First-principles data

1. rocksalt HfC, (001) surface, 9.2 Å film: PBEsol work function Φ 4.1 eV [experimental value: HfC (Fm-3m): work function = 3.47 eV (298 K)]